Q: What does HSE06 give for Cl on O's site next to Si on Zr's site in monoclinic ZrO2 in P21/c (charge 0, spin 1/2, on the O site with 3 Zr at a mean 2.09 Å, about C1 symmetry, nucleus: O with 4 Zr at 2.14 to 2.30 Å, 3.83 Å from the atom with the most spin) (remark: this charge is never the stable one)?
A: The principal ¹⁷O hyperfine value (smallest in size) is 2.05 MHz, the principal ¹⁷O hyperfine value (middle in size) is 2.36 MHz, the principal ¹⁷O hyperfine value (largest in size) is -7.00 MHz and the core-polarization part of the isotropic ¹⁷O hyperfine coupling is 1.92 MHz.

Task: estimate the HSE06 result for an yttrium atom occupying a hafnium lattice site complexed with a tin atom occupying a hafnium lattice site (YHf–SnHf) in monoclinic HfO2 in P21/c, No. 14 (charge +1, spin 1, about C1 symmetry, nucleus: O with 3 Hf at 2.15 to 2.20 Å and 1 O at 2.25 Å, 4.55 Å from the atom with the most spin).
Answer: principal ¹⁷O hyperfine value (smallest in size) 20.2 MHz, principal ¹⁷O hyperfine value (middle in size) 20.6 MHz, principal ¹⁷O hyperfine value (largest in size) -125 MHz and core-polarization part of the isotropic ¹⁷O hyperfine coupling 41.5 MHz

Task: estimate the HSE06 result for interstitial oxygen complexed with a hafnium atom occupying an aluminum lattice site (O_{i}–Hf_{Al}) in corundum (Al2O3) (charge 0, spin 1/2, about C1 symmetry, nucleus: O with 3 Al at 1.79 to 1.99 Å and 1 Hf at 2.00 Å, 3.77 Å from the atom with the most spin) (remark: this charge is never the stable one).
Answer: principal ¹⁷O hyperfine value (smallest in size) -3.70 MHz, principal ¹⁷O hyperfine value (middle in size) -3.74 MHz, principal ¹⁷O hyperfine value (largest in size) -22.4 MHz and core-polarization part of the isotropic ¹⁷O hyperfine coupling 4.72 MHz

Task: estimate the HSE06 result for an yttrium atom occupying a hafnium lattice site complexed with a tantalum atom occupying a hafnium lattice site (YHf–TaHf) in HfZrO4 (hafnium zirconium oxide) in Pc, No. 7 (polar orthorhombic phase, Hf and Zr in alternate (001) planes, charge +1, spin 1/2, about C1 symmetry, nucleus: O with 2 Hf at 2.12 to 2.21 Å, 1 Zr at 2.28 Å and 1 O at 2.33 Å, with the most spin) (remark: a lower, rearranged state exists).
Answer: principal ¹⁷O hyperfine value (smallest in size) 33.6 MHz, principal ¹⁷O hyperfine value (middle in size) 35.1 MHz, principal ¹⁷O hyperfine value (largest in size) -234 MHz and core-polarization part of the isotropic ¹⁷O hyperfine coupling 77.0 MHz